According to r2SCAN with independent particles and HSE06's gap, Na2CuAs (sodium copper arsenide) (Cmcm, orthorhombic) has a theoretical maximum solar cell efficiency for a film 100 nm thick of 21.6 %.
At the an independent-particle absorption spectrum (r2SCAN+rVV10, shifted to HSE06's gap) level, LiAlSn2As4 (lithium aluminum tin arsenide) (I-4, tetragonal) shows a theoretical maximum solar cell efficiency for a film 100 nm thick of 20.5 %, a birefringence at a wavelength of 589 nm of 0.065, an index of refraction n for 589 nm light of 3.90 and a calculated offset of the absorption edge above Eg of 0.06 eV.
At the an independent-particle absorption spectrum (r2SCAN+rVV10, shifted to HSE06's gap) level, LiBeP (P4/nmm) shows a theoretical maximum solar cell efficiency for a film 100 nm thick of 1.2 %, a birefringence at a wavelength of 589 nm of 0.148, an index of refraction n for 589 nm light of 3.02 and a calculated offset of the absorption edge above Eg of 1.27 eV.
At the an independent-particle absorption spectrum (r2SCAN+rVV10, shifted to HSE06's gap) level, As1 I1 Te1 (R3m, rhombohedral) shows a theoretical maximum solar cell efficiency for a film 100 nm thick of 25.3 %, a birefringence at a wavelength of 589 nm of 0.958, an index of refraction n for 589 nm light of 4.80 and a calculated offset of the absorption edge above Eg of 0.17 eV.